Computed values

Sn2S3Se [Pm, #6]
functional: HSE06@PBE
theoretical minimum direct energy gap: 1.463 eV

(111) L12 Ga3Lu surface, 12.0 Å thick
functional: r2SCAN
E_surf: 0.99 J m-2

(11-20) Cd2Th surface [P6/mmm, #191], 15.1 Å thick
functional: r2SCAN+SOC
theoretical bandgap energy: 0.00 eV

scheelite WSrO4, N_O defect, 12.5% N doping
functional: AM05
net spin magnetic moment per cell: 1 μB
max. atomic spin moment m_s: 0.505 μB

(10-11) A-type Sc2O3 surface, 10.3 Å thick
functional: HSE06
theoretical bandgap energy: 1.51 eV
lab value: bulk Sc2O3 (cubic, Ia-3): band gap 6.0 eV

Sn5SiGe6 [P3m1, #156]
functional: LAK
formation energy per atom: 0.13 eV per atom

(010) CdSb surface [Pbca, #61], 4.1 Å thick
functional: r2SCAN
average nearest-neighbor distance: 2.782 angstrom
height difference between the highest and lowest nuclei in the film: 2.229 angstrom
shortest interatomic distance d_min: 2.782 angstrom

(001) lacunar spinel Nb4GaSe8 surface, 5.2 Å thick
functional: LDA
DOS within ~0.2 eV of E_F: 0.727 states/eV per atom

InAl2F9 [P-3m1, #164]
functional: PBE
formation energy per atom: -3.14 eV per atom

2H-WSSe, isolated sheet, 1L
functional: rev-vdW-DF2
reciprocal of the direction-averaged inverse hole effective mass: 0.469 m_e

(110) β-GaN surface, 8.0 Å thick
functional: PET-OMat-S+D3(BJ) (machine-learned potential)
E_surf: 2.14 J m-2

InAlAsP [P3m1], neutral P-on-Al antisite, 36-atom cell, from the pure elements
functional: PBE
ΔE_f: 2.47 eV